Computed values

| formula | theory | remark | result |
|---|---|---|---|
| In(101) on a V2GaC(0001) substrate | r2SCAN+rVV10 | - | work per unit area to separate the interface into two free surfaces 2.85 J/m2; shortest distance across the interface 2.68 Å; contact potential difference Φ(In) − Φ(V2GaC) -0.936 eV |
| Tm(10-10) on a Nb5Si3(100) substrate | r2SCAN+rVV10 | - | work per unit area to separate the interface into two free surfaces 3.14 J/m2; shortest distance across the interface 2.71 Å; contact potential difference Φ(Tm) − Φ(Nb5Si3) -0.808 eV |
| WB2(0001) on a TiN(100) substrate, lattice match 2 | r2SCAN+rVV10 | - | work per unit area to separate the interface into two free surfaces 2.94 J/m2; shortest distance across the interface 2.25 Å; contact potential difference Φ(WB2) − Φ(TiN) 2.06 eV |
| Pt(100) on a Ca4As2O(001) substrate | r2SCAN+rVV10 | this method failed a lab check: work of separation | work per unit area to separate the interface into two free surfaces 2.34 J/m2 |
| Pb(111)/N-terminated ε-Fe2N-structured Ta2N(11−21) interface | r2SCAN+rVV10 | - | reversible work per unit area to separate the interface into two free surfaces 0.940 J/m2; work of adhesion (capped at twice the metal surface energy) 0.931 J/m2; Young's contact angle 0 degrees; equilibrium interfacial distance d_0 2.08 Å |
| Au(111) on a RbErO2(0001) substrate | r2SCAN+rVV10 | this method failed a lab check: work of separation | work per unit area to separate the interface into two free surfaces 0.547 J/m2 |
| ThN(100) on a Ru(10-11) substrate | r2SCAN+rVV10 | - | work per unit area to separate the interface into two free surfaces 3.20 J/m2; shortest distance across the interface 2.51 Å; contact potential difference Φ(ThN) − Φ(Ru) -2.66 eV |
| LaMg(100) on an AuSn(10-10) substrate | r2SCAN+rVV10 | - | work per unit area to separate the interface into two free surfaces 2.41 J/m2; shortest distance across the interface 2.99 Å; contact potential difference Φ(LaMg) − Φ(AuSn) -1.83 eV |
| Pm-3m Ba3SnO(100) on P63/mmc Ta2GaC(0001), fit 2 | r2SCAN+rVV10 | - | work per unit area to separate the interface into two free surfaces 2.02 J/m2; shortest distance across the interface 2.78 Å; contact potential difference Φ(Ba3SnO) − Φ(Ta2GaC) -2.07 eV |
| YCo5(11-21) on an IrO2(110) substrate | r2SCAN+rVV10 | - | work per unit area to separate the interface into two free surfaces 3.90 J/m2; shortest distance across the interface 1.84 Å; contact potential difference Φ(YCo5) − Φ(IrO2) -2.00 eV |
| Pm-3m LaSn3(110) on I-43d Cu15Si4(110) | r2SCAN+rVV10 | - | work per unit area to separate the interface into two free surfaces 2.25 J/m2; shortest distance across the interface 2.53 Å; contact potential difference Φ(LaSn3) − Φ(Cu15Si4) -1.09 eV |
| KI(100) on a ZnSiO3(110) substrate | r2SCAN+rVV10 | - | work per unit area to separate the interface into two free surfaces 0.511 J/m2; shortest distance across the interface 2.55 Å; interface dipole (ID) -1.60 eV |